Calculated properties

| Formula | Space group | Case | Functional | Remark | Result | experiment |
|---|---|---|---|---|---|---|
| FeV | - | slab cut parallel to the (110) plane, ~10 Å thick, outermost V replaced by Al | DFT (LDA) | - | electronic DOS in a window of about ±0.2 eV centered on the Fermi energy 0.781 states/eV per atom; largest local spin magnetic moment μ_spin 0.000 Bohr magnetons | - |
| Ti2LiS4 | Fd-3m | neutral Ti-site vacancy (V_Ti), relative to the pure elements, supercell of 28 atoms | DFT-PBEsol | - | E_f 4.4 eV | - |
| KNa2AuO2 | Pnnm | (001) surface, 4.0 Å film | DFT-PBE | - | calculated Eg^dir 1.360 eV | - |
| MgHgS2 | P3m1 | neutral Hg-on-Mg antisite (Hg_Mg), relative to the pure elements, supercell of 36 atoms | DFT-PBE | - | E_f 2.6 eV | - |
| Cr2O3 | R-3c | Sn substituting for Cr, 1 in 16 | DFT (r2SCAN) | - | cell length a 5.001 Å; lattice constant c 13.74 Å; mean distance between the dopant and its 6 nearest neighbours 2.064 Å; volumetric strain based on volume per atom 2.486 % | - |
| SnMn6YGe5 | P-6m2 | - | MACE-MPA-0 (machine-learned potential) | - | polycrystalline shear modulus in the Voigt-Reuss-Hill approximation 77.68 GPa; VRH Young's modulus 186.2 GPa; Γ-point frequency of the computational cell's topmost phonon branch 282.3 1/cm; alloy formation enthalpy from the P6/mmm parent compounds YMn6Sn6 and YMn6Ge6 14.58 meV atom⁻¹; Poisson's ratio νH in the Hill approximation 0.199; polycrystalline P-wave velocity 5.235 km/s | - |
| ThCd2 | - | (11-20) film, about 8 Å thick | DFT-PBEsol | - | electronic DOS in a window of about ±0.2 eV centered on the Fermi energy 1.095 states/eV per atom | - |
| Co2GeSi | P21 | (100) surface, 13.6 Å film | DFT (LDA) | - | electron work function 4.8 eV | - |
| cubic SnCaO3 | - | Sc incorporated on the Ca sublattice (Sc_Ca), 1 out of 8 | rev-vdW-DF2 | doubtful | total magnetic moment per cell 0.481 Bohr magnetons; largest local spin magnetic moment μ_spin 0.419 Bohr magnetons | - |
| khatyrkite (CuAl2) | - | Ag incorporated on the Cu sublattice (Ag_Cu), 1 out of 8 | DFT (r2SCAN) | - | substitutional energy 1.0 eV | - |
| La3Li3Si4 | Amm2 | - | DFT-PBEsol | - | calculated electronic band gap 0.0 eV | - |
| α-Li2O | - | (1 1 1) surface, 13.2 Å thick layer | DFT (LDA) | doubtful: it includes the strain energy of another functional's geometry | surface energy γ 0.8 J/m^2 | - |
| TaNbW2C4 | P3m1 | Sb substituting for Nb, 1 in 4 | DFT-PBEsol | - | substitutional energy 6.6 eV | - |
| ScGdO3 | Pnma | (1 0 0) surface, 5.8 Å thick layer | rigid-ion Morse (force field) | - | surface energy γ 1.4 J/m^2 | - |
| ZnYAsO | P4/nmm | - | MACE-MPA-0 (machine-learned potential) | - | E_f -1.9 eV/atom | - |
| CaCuO2 | P4/mmm | In substituting for Cu, 1 in 8 | r2SCAN+SOC | doubtful: it includes the strain energy of another functional's geometry | substitutional energy -0.4 eV | - |
| Ga2InPAs2 | Imm2 | (1 0 0) surface, 4.1 Å thick layer | DFT (r2SCAN) | - | mean nearest-neighbor separation 2.374 Å; film thickness t from the outermost nuclear positions 2.622 Å; shortest interatomic distance 2.326 Å | - |
| InAgRbCsBr6 | F-43m | - | MACE-MPA-0 (machine-learned potential) | doubtful: the cell is unstable against strain in DFT | polycrystalline shear modulus in the Voigt-Reuss-Hill approximation 8.67 GPa; VRH Young's modulus 22.88 GPa; Poisson's ratio νH in the Hill approximation 0.319; polycrystalline P-wave velocity 2.737 km/s; polycrystalline transverse sound velocity 1.411 km/s; Debye temperature ΘD from the average sound velocity 143.7 K | - |
| Janus PtSSe | P3m1 | ultrathin sheet, number of layers: 3 | PBE+D3(BJ) | - | mean nearest-neighbor separation 2.447 Å; geometric thickness (center to center of the outermost atoms) 12.15 Å; average interlayer spacing 4.805 Å | - |
| NiPtFeMn | R3m | - | MACE-MPA-0 (machine-learned potential) | not the ground state | bulk elastic modulus 133 GPa | - |
| Zn2Mg3O5 | Immm | (0 0 1) surface, 15.1 Å thick layer | DFT-PBE | - | mean nearest-neighbor separation 2.092 Å; film thickness t from the outermost nuclear positions 13.43 Å; shortest interatomic distance 2.029 Å | - |
| FeSe | P4/nmm | - | DFT-PBE | doubtful | electronic DOS in a window of about ±0.2 eV centered on the Fermi energy 0.757 states/eV per atom; average band velocity magnitude at EF 2.450 10⁵ m/s | - |
| CuAl | C2/m | - | DFT (r2SCAN) | - | cell length a 8.429 Å; b-axis length 3.644 Å; lattice constant c 7.658 Å; ρ 5.697 g/cm³; mean nearest-neighbor separation 2.574 Å; lattice parameter β (conventional cell) 116.2 deg | CuAl (body-centered orthorhombic): density = 5.13 g/cm³ |
| CoFeP | Pnma | (0 0 1) surface, 9.7 Å thick layer | DFT-PBEsol | - | surface energy γ 2.4 J/m^2 | - |